regular Ge–O bond in the interfacial region of Al2O3 on Ge(001), 0.1 Å into the amorphous Al2O3 from interface 1, the upper (001) face of Ge against Al2O3, total charge 0, reaction: Ge-O + H2 → Ge-H + H-O / RPBE (remark: one path at one site in one model; not checked against measurements) / barrier for the forward reaction: 1.02 eV / reverse energy barrier: 0.45 eV / reaction energy: 0.57 eV
Si(111), with one OH on each top Si atom, ordered monolayer of the aminosilane C16H37NSi (O-H* + R-SiMe2(NMe2) → O-SiMe2R* + HNMe2, R = dodecyl), 2.23 molecules per nm², 2 per cell / BEEF-vdW on rev-vdW-DF2 geometries (remark: not checked against measurements) / grafting energy per molecule from the vapour onto the ungrafted surface (favourable when negative): -1.36 eV
the reaction CH2NH2* → CH2NH* + H* on Ni/Si-terminated NiSi(010) (axes b < a < c) / optB88-vdW//rev-vdW-DF2 (remark: not checked against measurements) / reaction energy with each species adsorbed separately: -0.22 eV
the aqueous cleavage of the In-N bond of InCl2(H2O)-NHIn(OH)2(H2O) (a cluster model of InN) by F⁻, 3 further explicit waters, etchant at 1 mol/L, a path on which the metal first binds the new group / ωB97M-V/SMD//B3LYP-D4 (remark: this method missed its lab check; the metal has fewer neighbors than in many solids, so may react far more easily than its film; the metal may hold too few waters; ωB97M-V's barriers on metals are below measured ones; forms with a further bridge, which can be much lower, were left out) / ΔG‡(25 °C, largest rise from reactants or any earlier minimum): 70.5 kJ/mol / log₁₀(k_TST/s⁻¹) per bond (25 °C, [etchant] = 1 M): 0.4
amorphous oxide with a metal composition of In:Ga:Zn = 2:1:2, 91 O atoms, defect-free, quenched sample 7 / LAK on r2SCAN geometries (remark: such values missed their lab check; a learned potential made the glass) / mean absolute ¹⁷O quadrupolar coupling constant C_Q over all sites: 3.03 MHz / magnitude of the ¹⁷O quadrupole coupling constant C_Q averaged over the 31 atoms with 3 metal nearest neighbors: 4.16 MHz / magnitude of the ¹⁷O quadrupole coupling constant C_Q averaged over the 60 atoms with 4 metal nearest neighbors: 2.44 MHz
glassy Si4O5N2, reaction Si-N + HBr → Si-Br + H-N of one molecule with one Si-N bond, at one 1.73 Å bond picked as typical, with the attacked Si bonded to 2 O and 2 N, and the leaving N to 3 Si at angles of 123° and 125° to the bond / PBE0-D3(BJ) on r2SCAN+rVV10 geometries (remark: a learned potential made the glass; the attacked bond doesn't fully break) / computed transition-state band gap at Γ: 5.87 eV / computed Γ-point electronic gap of the cell in the reaction's final state: 6.04 eV
zircon (ZrSiO4), Re(Si) center / r2SCAN (remark: the spin is unsure) / number of unpaired electrons in the +3 charge state: 0.0 / number of unpaired electrons in the +2 charge state: 1 / number of unpaired electrons in the +1 charge state: 2 / number of unpaired electrons in the 0 charge state: 3 / number of unpaired electrons in the -3 charge state: 2 / number of unpaired electrons in the -5 charge state: 0.0
surface reaction TiBr4(ad) → TiBr3(ad) + Br(ad) on the Si termination of C54-TiSi2(111) in the presence of 17.6 preadsorbed H atoms per nm², 1.36 nm² cell / optB88-vdW//rev-vdW-DF2 (remark: the same calculation in rev-vdW-DF2 missed its lab check on clean surfaces' barriers; the layer has a lower arrangement that the search missed; the surface itself rearranges; the search may have missed a lower arrangement of the layer; may include a further rebuilding of the surface) / apparent activation energy relative to the gas-phase reactant: 0.22 eV
O interstitial in amorphous InGaZnO4, at a site where it rests at charge 0 as a peroxide ion, with O bonded to Ga at 2.04 Å, Zn at 2.16 Å, In at 2.27 Å, and O bonded to Ga at 2.06 Å, Ga at 2.15 Å, In at 2.42 Å / HSE06 (remark: a learned potential made the glass; not checked against measurements, and a related check on crystals missed; one site in one model; includes a lasting rearrangement of the glass) / (0/2-) thermodynamic transition level above the valence band edge: 1.59 eV
amorphous oxide with a metal composition of In:Ga:Zn = 1:4:1, In atom (bonded to 6 O; to 5 O without the defect; 2.58 Å from the defect) at interstitial H (charge -1; as a hydroxyl; nearest metals Ga at 2.4 Å, Ga at 2.4 Å, Ga at 2.5 Å, In at 2.6 Å and Ga at 2.8 Å) / LAK on r2SCAN geometries (remark: such values missed their lab check, which had only other elements; a learned potential made the glass; metals trap two of the electrons, and in HSE06 such forms are almost never as stable as charge +1; includes a lasting rearrangement of the glass) / ¹¹⁵In nuclear quadrupole coupling constant (C_Q): 183 MHz
MoO(OH)Br2 adsorbed on the Si-terminated Mo5Si3(110) surface / r2SCAN+rVV10//rev-vdW-DF2 (remark: the same calculation in rev-vdW-DF2 missed its lab check; some starts fell apart, so it may be short-lived) / energy of formation from Mo(s), HBr(g), H2O(g) and H2(g): -4.51 eV
gallium monoarsenide, Ga(As)-Zn(Ga), charge 0, spin 1/2, about Cs symmetry, nucleus: Ga with 1 Ga at 2.40 Å and 3 As at 2.44 to 2.49 Å, 2.4 Å from the atom with the most spin / PBEsol on HSE06 geometries (remark: probably depends on the cell's size) / Voronoi spin population of the atom: 0.003 electrons
cadmium(II) telluride, W(Cd) center, in its lowest form at each charge / HSE06 (remark: not checked against measurements) / lowest principal value of the elastic dipole tensor for q = +1, E_F = E_VBM (positive = expansive): -1.8 eV / elastic dipole tensor, middle principal component, q = +1, E_F at VBM, positive if the defect expands the lattice: -1.8 eV / largest eigenvalue of the defect force-dipole tensor at charge +1, with the Fermi level at the valence band edge (positive when the defect expands the lattice): 1.5 eV
bixbyite-structure In2O3(111) surface hydroxylated with 3.4 bridge-bonded OH per nm², reaction O-SnMe3* + H2O → O-SnMe2(OH)* + CH4 (co-reactant's ligand exchange; following O-H* + SnMe4 → O-SnMe3* + CH4; the grafted Sn is bonded to one O of the surface), 1.78 nm² cell / transition-state theory on RPBE//r2SCAN+rVV10 (remark: r2SCAN+rVV10 missed its lab check on barriers; a higher saddle may lie on the way; the barrier may be largely the molecule's release from another site) / log10 k (s⁻¹) for barrier crossing from the adsorbed state, 400 °C: -3.0
romarchite (tin(II) oxide), Vac(O) center, net spin 1 μB at charge +1 and 0 μB at charge 0 / HSE06 (remark: one charge is never the lowest (negative U)) / (1+/0) thermodynamic transition level above the valence band edge: 0.21 eV / (1+/0) thermodynamic transition level below the conduction band edge: 0.46 eV
TiN(111)/orthorhombic Hf0.5Zr0.5O2/TiN(111) stack with 5.6 additional O atoms per nm², interstitial O (1.5 Å into the orthorhombic Hf0.5Zr0.5O2 from the electrode's outer plane that the polarization points away from; nearest its centre are O at 0.0 Å, Ti at 2.0 Å and Zr at 2.2 Å) in a stack / PBEsol on r2SCAN geometries (remark: atoms' shifts narrowly missed their lab check; one small model of the interface; the oxide has a head-to-head domain wall; includes a wider rearrangement of the stack; atoms move off their sites) / initial-state Ti 2p BE with the defect minus that without it, for one atom 2.9 Å from the defect center: -0.35 eV / initial-state O 1s BE with the defect minus that without it, for one atom 3.2 Å from the defect center: -0.40 eV / initial-state N 1s BE with the defect minus that without it, for one atom 3.3 Å from the defect center: 0.08 eV / initial-state Ti 2p BE with the defect minus that without it, for one atom 3.3 Å from the defect center: -0.01 eV
amorphous Ga-Zn oxide (Ga:Zn = 2:1), O atom (bonded to 1 Ga and 3 Zn at 1.89 to 2.14 Å), defect-free, quenched sample 4 / LAK on r2SCAN geometries (remark: such values missed their lab check; a learned potential made the glass) / ¹⁷O quadrupole coupling constant (C_Q): 2.57 MHz
reaction Al(C2H5)2(hfac)* → Al(C2H5)2* + hfac* on Al/Cu-terminated θ-CuAl2(101), hfac: hexafluoroacetylacetonate / harmonic transition-state theory on RPBE//rev-vdW-DF2 (remark: the surface itself rearranges; the path may rise further; only an estimate, as no saddle converged) / common logarithm of the rate constant of the back reaction in s⁻¹ per site, at 300 °C and unit coverages: 8.3
reaction TaCp(CO)4* → Ta(cyclo[CCHCHCHCH])(CO)4* + H* on N-terminated ε-TaN(10-11) / rev-vdW-DF2 (remark: this method missed its lab check; a lower path, on which other bonds change too, may exist) / reaction barrier measured from the adsorbed reactant: 0.65 eV / apparent activation energy relative to the gas-phase reactant: -3.12 eV
C-doped AlN (P63mc, 6.25% of Al sites substituted, 3.0×10²¹ cm⁻³), periodic array of neutral dopants, at the undoped r2SCAN lattice, site symmetry m, no spin-orbit coupling / LAK on r2SCAN geometries (remark: not checked against measurements) / total spin moment per impurity: 1 μB / C local moment: 0.48 μB / local magnetic moment on the neighbors of C: 0.07 μB
amorphous In-Ga oxide (In:Ga = 2:1), In atom (bonded to 6 O at 2.07 to 2.24 Å), defect-free, quenched sample 4 / LAK on r2SCAN geometries (remark: such values missed their lab check, which had only other elements; a learned potential made the glass) / ¹¹⁵In nuclear quadrupole coupling constant (C_Q): 210 MHz
Fe_3 cluster on the hydroxylated (-111) surface of monoclinic HfO2 with 2.3 nm⁻² terminal OH and 2.3 nm⁻² bridging OH, unreacted with the surface / r2SCAN+rVV10 (remark: this method missed its lab check; may include a change of the surface itself; rests on an intact structure that is metastable against reacting with the surface) / energy of the heaped or upright form relative to the flat-lying form: 0.76 eV
rhombohedral lanthanum aluminium oxide in R-3c, #167, Mg(Al)-H(i), in its lowest form at each charge / DD-r2SCAN (remark: rough, as the host's stress is far from linear; the supercell may bias an open shell's anisotropy; not checked against measurements) / lowest principal value of the elastic dipole tensor for q = +1, E_F = E_VBM (positive = expansive): 6.6 eV / elastic dipole tensor, middle principal component, q = +1, E_F at VBM, positive if the defect expands the lattice: 15.7 eV / largest eigenvalue of the defect force-dipole tensor at charge +1, with the Fermi level at the valence band edge (positive when the defect expands the lattice): 20.1 eV
nickel in Fm-3m, #225, freestanding NW (wire axis ∥ [110], D = 0.61 nm), 7 atoms per repeat / r2SCAN on rescaled PBEsol geometries / max. site magnetic moment: 0.90 μB / algebraically smallest magnetic moment on any atom (largest moment defined as positive): 0.83 μB / net magnetic moment per 7-atom cell (sum of atomic moments): 6.13 μB
*CH3CH2I → *CH2CH2I + *H on Rh(111) predosed with fluorine to 9.9 atoms nm⁻², 1.01 nm² cell / harmonic transition-state theory on r2SCAN+rVV10//rev-vdW-DF2 (remark: the same calculation in rev-vdW-DF2 missed its lab check on clean surfaces' barriers; the barrier may be too high, as the path starts above the reactants' lowest state; any barrier to entering the layer is left out; the slab's lower magnetic state isn't used) / log10 γ (reaction probability per gas-phase collision with the surface, no blocking by the layer, 300 °C): 0.0
protolytic elimination of CH4 from AlH(CH3)2 + CH3SH to form AlH(CH3S)(CH3) in the gas phase / ωB97X-D3(BJ) / length of the reacting Al–C bond in the first reactant: 1.95 angstrom / Al-C Mayer BO (reacting bond, reactant 1): 1.06 / first reactant's Hirshfeld charge on aluminum: 0.55 e / internuclear distance of the reacting H–S bond in the second reactant: 1.34 angstrom / Mayer bond order in reactant 2 of the H–S bond involved in the reaction: 0.98
β-gallium sesquioxide, Na(Ga) center, octahedral Ga site, neutral, 1e20 defects/cm³, averaged over directions / HSE06 (partly with r2SCAN force constants) + T-matrix and Boltzmann transport (remark: the same calculation in r2SCAN missed its lab check; rough, as an atom is too loosely held to be harmonic) / lattice thermal conductivity at room temperature with defect scattering from the mass difference only: 15.8 W m⁻¹ K⁻¹ / κ_lat at room temperature with the defect modeled as a pure force-constant perturbation: 9.75 W m⁻¹ K⁻¹
columbium in Im-3m, #229, free-standing (110) slab, 0.7 nm thick,, 3 atomic layers, with 6.4 N atoms/nm² adsorbed in an ordered layer on the top face / r2SCAN / z(N) − z(highest film atom): 0.77 angstrom / smallest N adatom–Nb nearest-neighbour separation: 1.96 angstrom
a-SiO2 capped with 2.1 trimethylsiloxy and 2.1 OH groups per nm², C atom (in C4H8O; bonded to 2 H and 2 C; one of 2 alike) of reacted butanal (turned into C5H11O (with CH3 from the slab, on Si)), coverage 0.69 per nm² / r2SCAN ΔSCF on r2SCAN+rVV10 geometries (remark: not checked against measurements; one small patch, and a learned potential made the glass; the surface is metastable, as it has a lower form; other products may be lower) / core-level C 1s binding-energy shift (relative to C bonded to 2 H and 2 C in gaseous butanal, a mean over 2 such atoms): -1.70 eV / initial-state part of the C 1s shift (relative to C bonded to 2 H and 2 C in gaseous butanal, a mean over 2 such atoms): -0.70 eV / final-state (screening) part of the C 1s shift (relative to C bonded to 2 H and 2 C in gaseous butanal, a mean over 2 such atoms): -1.00 eV
amorphous Ga-Zn-O with Ga:Zn = 5:1, O atom (bonded to 3 Ga; 2.68 Å from the defect) at interstitial H (charge +1; as a hydroxyl; nearest metals Ga at 2.3 Å, Zn at 2.3 Å, Ga at 2.6 Å, Ga at 2.7 Å and Ga at 2.8 Å) / LAK on r2SCAN geometries (remark: such values missed their lab check; a learned potential made the glass; includes a lasting rearrangement of the glass) / ¹⁷O quadrupole coupling constant (C_Q): 5.40 MHz
otherwise H-passivated Ge(001)-2×1 surface, reaction CH3* + H* → CH4(g) (recombinative desorption) at neighbouring atoms of two dimers in one row (Ge-CH3 and Ge-H), 2.56 nm² cell / HSE06-D3(BJ)//r2SCAN+rVV10 (remark: r2SCAN+rVV10 missed its lab check on barriers) / barrier height: 2.64 eV / reverse activation barrier measured from the adsorbed final state: 1.51 eV
diamond (carbon), Na(C) center, charge -1, spin 1, about C2v symmetry, nucleus: C with 4 C at 1.52 to 1.54 Å, 3.65 Å from the atom with the most spin, mean of 6 alike / r2SCAN on HSE06 geometries / Voronoi spin population of the atom: 0.012 electrons